Simulation summary

Formula & Space group & System & experiment & Method & Remark & Result \\
\hline
monoclinic ordered Mg$_{0.75}$Hg$_{0.25}$O & C2/m & - & - & PET-MAD-S 1.6 (machine-learned potential) & without LO-TO splitting & maximum zone-center phonon frequency (no LO-TO splitting) 544 cm-1 \\
Pb2Sb2O4BrCl & Amm2 & +0.8% uniaxial strain along [001] & - & HSE06 hybrid DFT & - & calculated direct band gap 2.870 eV \\
ZrPtSSe3 & P3m1 & +0.75% biaxial strain in the (0001) plane & - & HSE06+D3(BJ) & - & calculated direct band gap 0.918 eV; E(ε) − E(0) 1.279 meV/atom; average in-plane stress (tensile positive) 1.306 GPa \\
hexagonal YZr$_{3}$ & P-6m2 & - & - & r2SCAN meta-GGA & - & ab-plane electron-phonon resistivity at 300 K 77.47 micro-ohm cm; phonon resistivity ρ$_{ph}$ parallel to c at T = 300 K 171.7 micro-ohm cm; electron-phonon mass enhancement parameter λ 0.552; electron mean free path λ (300 K) 2.615 nm \\
Cd2Zn4S3Se3 & P3m1 & - & - & DFT (PBEsol) & doubtful & static dielectric constant κ 10.4 \\
wurtzite zinc oxide & - & -1% uniaxial strain along [1-100] & - & r2SCAN meta-GGA & - & E(ε) − E(0) 0.435 meV/atom; longitudinal stress in uniaxial tension (+) or compression (−) -1.170 GPa \\
tetragonal Y$_{2}$ScInN$_{4}$ & P4/mmm & -1% biaxial strain in the (001) plane & - & BEEF-vdW & - & volume 13.6 Å³ per atom \\
rhombohedral In$_{3}$Al$_{2}$P$_{3}$As$_{2}$ & R3m & - & - & MS0 & - & volume 24.7 Å³ per atom \\
orthorhombic In$_{2}$Ga$_{2}$N$_{3}$As & Pmm2 & - & - & HSE06 hybrid DFT & without LO-TO splitting & maximum zone-center phonon frequency (no LO-TO splitting) 573 cm-1 \\
bcc vanadium & - & +0.75% uniaxial strain along [111] & unstrained V (Im-3m): density = 6.09 g/cm³ (298 K, X-ray density); unstrained V (cubic, Im-3m): a = 3.02 Å & r2SCAN meta-GGA & - & lattice constant a 2.982 Å; crystallographic density D$_{x}$ 6.378 g/cm³; average nearest-neighbor distance 2.577 Å; shortest V nearest-neighbour distance 2.577 Å; distance from vanadium to the furthest atom in its first coordination sphere 2.601 Å; ⟨ε$_{⊥}$⟩ -0.328 % \\
cubic ordered Mg$_{0.25}$Zn$_{1.75}$Ge & P-43m & - & - & HSE06 hybrid DFT & doubtful: the cell and its end members may not have kept one structure & ΔE$_{mix}$ vs. Fm-3m Mg$_{2}$Ge and Fm-3m Zn$_{2}$Ge 2.371 meV/atom \\
rhombohedral Mg$_{2}$Zn$_{3}$SeTe$_{4}$ & R3m & - & - & DFT (PBEsol) & - & elastic stiffness constant C$_{13}$ 28.43 GPa; elastic stiffness constant C$_{33}$ 81.34 GPa; elastic stiffness constant C$_{44}$ 15.63 GPa; Poisson's ratio (Voigt–Reuss–Hill average) 0.320; longitudinal sound velocity v$_{l}$ (polycrystalline) 3.834 km s⁻¹; polycrystalline shear wave velocity 1.973 km s⁻¹ \\